Computed values

## delafossite CuCoO2 in R-3m
DFT (r2SCAN) results
K0: 206 GPa

## 2H-BaMnO3 in P63/mmc
DFT (r2SCAN) results
ρ: 5.88 g cm⁻³
atomization energy per atom: 5.38 eV/atom
experiment: BaMnO3 (β, hexagonal, P63/mmc): density 6.11 g/cm³ (X-ray density)